monoclinic HfO2 (P21/c), interstitial H next to interstitial H, net spin 1 μB at charge -1 and 0 μB at charge -2, in a metastable form at charge -1 / HISS (remark: one charge is never the lowest (negative U); it has rearranged away from the named sites; the pair isn't bound at some charges; the host also self-traps holes; such barriers missed their lab check, and real ones can be far lower) / Marcus capture barrier (hole capture at charge -2): 0.26 eV